Formula & Space group & System & Functional & Result \\
\hline
Y4RuIr2 & R-3m & - & PET-OMAD-S (machine-learned potential) & enthalpy of formation -0.60 eV/atom \\
Hf4NiGe4 & C2/m & Zr substitutional on Hf (ZrHf) (14-fold site), 1 in 12 & r²SCAN & density of states within about 0.4 eV of the Fermi energy 0.425 states/eV per atom \\
TiNbGaAl & Pmmm & Ge substitutional on Ga (GeGa), 1 in 8 & HISS & density of states within about 0.4 eV of the Fermi energy 0.381 states/eV per atom \\
Mg2VIn3S8 & R-3m & neutral S vacancy (Vac_{S}) (next to 2 In, 1 Mg and 1 V), 28-atom cell, from the pure elements & GGA-PBEsol & defect formation enthalpy ΔHf 2.41 eV \\